{"formula": "NaSr₂CrF₈", "sg": "P2₁/c", "xc": "r2SCAN+U", "energy of formation [eV/atom]": -3.68}
{"formula": "HfTeSe₄", "sg": "Cmc2₁", "xc": "r2SCAN+rVV10", "energy of formation [eV/atom]": -0.76}
{"formula": "ScPtAs", "sg": "F-43m", "xc": "r2SCAN", "energy of formation [eV/atom]": -1.25}
{"formula": "delafossite YCuO₂", "sg": "R-3m", "xc": "r2SCAN", "energy of formation [eV/atom]": -2.59}
{"formula": "LaNi₂NO₅", "sg": "P-1", "xc": "r2SCAN+U", "energy of formation [eV/atom]": -1.68}
{"formula": "TiIrF₅", "sg": "Cm", "xc": "r2SCAN+U", "energy of formation [eV/atom]": -2.62}
{"formula": "GeSbAsSe₅", "sg": "R3m", "xc": "r2SCAN+rVV10", "energy of formation [eV/atom]": -0.15}
{"formula": "GdInO₂", "sg": "P-1", "xc": "r2SCAN", "energy of formation [eV/atom]": -2.65}
{"formula": "LaCu₃Ta₂Tc₂O₁₂", "sg": "Pn-3", "xc": "r2SCAN+U", "energy of formation [eV/atom]": -2.22}
{"formula": "Bi₄O₂(SO₄)S₃", "sg": "P-1", "xc": "r2SCAN+rVV10", "energy of formation [eV/atom]": -1.12}
{"formula": "Ga₂Ge₃N₄", "sg": "R-3m", "xc": "r2SCAN", "energy of formation [eV/atom]": -0.14}
{"formula": "Cd₂Mn₃O₈", "sg": "C2/m", "xc": "r2SCAN+U", "energy of formation [eV/atom]": -1.76}
{"formula": "YAg₃", "sg": "Pmmn", "case": "NM calculation", "xc": "r2SCAN", "energy of formation [eV/atom]": -0.25}
{"formula": "Tc₃Sn", "sg": "Pmmn", "xc": "r2SCAN", "energy of formation [eV/atom]": 0.14}
{"formula": "NbCoP", "sg": "Pnma", "xc": "r2SCAN", "energy of formation [eV/atom]": -0.88}
{"formula": "ZrTiVMn3", "sg": "P63mc", "xc": "LDA", "energy of formation [eV/atom]": -0.19}